crystal, space group, system, functional, remark, result
LiLu2O3H, "Immm, no. 71", -, HSE, -, V/N 9.8 A^3/atom
NiAg4Sn, "C2/m, no. 12", -, r²SCAN, -, V/N 17.0 A^3/atom
Sr4ZnIn, "P4/mmm, no. 123", -1.2% uniaxial strain along [001], r2SCAN+SOC, -, average DOS within approximately ±0.2 eV of the Fermi level 0.752 states/eV per atom; strain-induced change in total energy 0.372 meV/atom; applied uniaxial stress (σ > 0 for tension) -0.320 GPa
Ir2ZnSi, "P4/mmm, no. 123", -, GGA-PBEsol, -, basal-plane ρλ 14.01 10⁻¹⁶ Ω m²; isotropic Poisson ratio (VRH) 0.328; longitudinal wave speed c_L in a polycrystal 4.918 km s⁻¹; polycrystalline transverse sound velocity 2.489 km s⁻¹; elastic Debye temperature θ_D 351.1 K
alpha-CdP2, -, "-1.5% uniaxial strain along [010], other dimensions held", PET-OMat-S+D3(BJ) (machine-learned potential), -, strain-induced change in total energy 1.343 meV/atom; applied uniaxial stress (σ > 0 for tension) -1.267 GPa
ordered Ge0.25Si0.75, "R-3, no. 148", -, GGA-PBEsol, -, average DOS within approximately ±0.2 eV of the Fermi level 0.140 states/eV per atom
MgPdF6, Fm-3m, -, DD-RSH-CAM, -, theoretical direct band gap 7.975 eV
Ti6Zn4AlCd, "C2/m, no. 12", -, PET-OMat-S (machine-learned potential), -, polycrystalline transverse sound velocity 2.745 km s⁻¹; elastic Debye temperature θ_D 361.3 K
Hg2ZnSe2Te, "I-4m2, no. 119", -, r²SCAN, -, theoretical band gap 0.00 eV
BaPt3, "R-3m, no. 166", -, GGA-PBEsol, -, min. optical phonon freq. at Γ (imag. as negative) 25.59 cm^-1
PtNiCuAl3, "Amm2, no. 38", -, r²SCAN, -, mass per unit volume 8.261 g/cc; ⟨d_NN⟩ 2.505 angstrom; cell parameter a 3.891 angstrom; lattice parameter b 3.923 angstrom; c-axis length 10.49 angstrom; ⟨d⟩ from the Pt site to its 13 NNs 2.716 angstrom
ZrTaSi, "P4/nmm, no. 129", -, r²SCAN, -, cell parameter a 3.827 angstrom; c-axis length 7.430 angstrom; mass per unit volume 9.164 g/cc; ⟨d_NN⟩ 2.744 angstrom; mean Zr–neighbor distance (5 nearest neighbors) 2.812 angstrom
Ag2HgSiS2Se2, "Fmm2, no. 42", -, PET-MAD-S 1.6+D3(BJ) (machine-learned potential), -, formation energy -0.38 eV atom⁻¹
Mn2GeSe4, "Cmmm, no. 65", -, GGA-PBEsol, not the ground state, polycrystalline transverse sound velocity 2.328 km s⁻¹; elastic Debye temperature θ_D 283.7 K
dhcp Pd, "P63/mmc, no. 194", +0.8% uniaxial strain along [11-20], r²SCAN, without LO-TO splitting, highest optical phonon frequency at Γ 220 cm^-1
GaVO4, "Fd-3m, no. 227", -, GGA-PBEsol, without LO-TO splitting, highest optical phonon frequency at Γ 973 cm^-1